Computed values

[HSE06] stannite Ag2CoSnS4: computed electronic band gap = 1.35 eV